Computed values

adsorbate-free W(110), N atom (in C4H12N2Sn; bonded to 2 C and Sn, and to W of the surface) of reacted Sn(NMe2)4 (split into C4H12N2Sn (on W) and 2 × C2H6N (on W)), surface concentration Γ = 0.88 nm⁻²; r²SCAN ΔSCF on r²SCAN+rVV10 geometries (remark: not checked against measurements; other products may be lower); N 1s core-level shift (CLS) from N bonded to 2 C and one Sn in the isolated Sn(NMe2)4 molecule, aligned to the vacuum level by adding the adsorbate-free slab's work function: 0.02 eV; nitrogen 1s binding-energy shift due to initial-state effects, relative to N bonded to 2 C and Sn in an isolated TDMASn molecule, aligned to vacuum by adding the adsorbate-free slab's work function: 2.36 eV; final-state (screening) part of the N 1s shift (relative to N bonded to 2 C and Sn in gaseous Sn(NMe2)4, after adding the adsorbate-free surface's work function): -2.34 eV
SiO2/Si3N4, N atom (bonded to 3 Si at 1.67 to 1.84 Å; 1.8 Å from the defect's centre; 1.8 Å into the amorphous Si3N4 from the interface) at a Si dangling bond (backed by two N and one O) (charge 0; spin moment 1 μB; 0.7 Å into the amorphous Si3N4 from the interface) in a stack; HSE06 ΔSCF (remark: atoms' shifts narrowly missed their lab check; one small model of the interface; the mean of any spin-split line); N 1s CLS vs. the same atom with the defect absent: -0.04 eV